| crystal | space group | functional | ωp [eV] | square root of the mean-square Fermi velocity [×10⁵ m/s] | interconnect figure of merit ρλ [×10⁻¹⁶ Ω m²] | min. plasma freq. [eV] | max. plasma freq. [eV] | ρλ along the most favorable axis [×10⁻¹⁶ Ω m²] |
|---|---|---|---|---|---|---|---|---|
| Y₂Ni₁₇ | #166 | r2SCAN | 3.22 | 2.17 | 14.4 | 3.19 | 3.29 | 13.3 |